Computed values

When ZrMnGe (zirconium manganese germanide) (I4/mmm) (+2.25% strain along [001], no Poisson relaxation) is calculated with PBEsol, the mean distance to the nearest neighbour is 2.584 Å, the shortest distance from Zr to its first shell of neighbours is 2.739 Å and the longest distance from Zr to its first shell of neighbours is 3.005 Å.

We ran PBEsol on Na3NbS2Se2 (Cmm2) and found that its elastic Debye temperature is 129.2 K.

We ran HISS on LiAgAl2Se4 (lithium silver aluminum selenide) (I-4) and found that its elastic constant C13 is 42.69 GPa, its elastic constant C33 is 64.65 GPa, its elastic constant C44 is 29.48 GPa, its Poisson's ratio (Hill average) is 0.317, its longitudinal speed of sound in a polycrystal is 4.277 km/s and its transverse speed of sound in a polycrystal is 2.216 km/s.

We ran SevenNet-0+D3(BJ) (machine-learned potential) on Hf4O4TeS3 (Amm2) and found that its bulk modulus is 63 GPa.

We ran DD-PBE0 on C26H18Se2 (P-1) (at 2 GPa) and found that its calculated smallest direct gap is 3.247 eV.

When K2SnCl4I2 (I4/mmm) (in the Rb2SnCl4I2 lattice) is calculated with r2SCAN, the calculated band gap is 1.74 eV.

We ran PBEsol on zinc orthotitanate (P4_322) ((001) biaxial strain, ε∥ = +1.5%, ε⊥ = 0) and found that its mean electron effective mass is 1.43 m_e.

We ran Stillinger-Weber (force field) on Cd3Hg3SSe5 (P3m1) and found that its shear modulus (Hill average) is 25.52 GPa, its Young's modulus (Hill average) is 66.26 GPa, its elastic constant C11 is 91.34 GPa, its elastic constant C12 is 38.86 GPa, its elastic constant C13 is 34.56 GPa and its elastic constant C33 is 94.21 GPa.

When ordered Hf0.25Zr0.75P (P-3m1) ([11-20], [1-100] shear strain component = +1.12%) is calculated with PET-MAD-S 1.6 (machine-learned potential), the energy relative to the unstrained cell is 0.350 meV/atom and the shear stress is 0.620 GPa.

When sodium manganese dioxide (P-1) is calculated with HSE06, the calculated band gap is 3.71 eV.

We ran r2SCAN on CdSb2 (cadmium antimonide) (P-3m1) and found that its volume is 28.2 Å³/atom.

We ran PET-MAD-S 1.6 (machine-learned potential) on AgInZnSiTe4 (I-4) and found that its formation energy is -0.15 eV/atom.

When Ta2VSnSe8 (tantalum vanadium tin selenide) (P3m1) is calculated with r2SCAN+rVV10 (remark: doubtful: it includes the strain energy of another functional's geometry), the formation energy is -0.72 eV/atom.

We ran MACE-MPA-0 (machine-learned potential) on ScRu2BP (Cmcm) and found that its bulk modulus is 180 GPa.

When Au2Sn intermetallic (Fm-3m) is calculated with AM05, the formation energy is 0.00 eV/atom.

When Ba2Cu2AsSbF2 (P4mm) (biaxial ε∥ = -2.4%, (001) plane) is calculated with PBEsol (remark: doubtful), the energy relative to the unstrained cell is 5.985 meV/atom.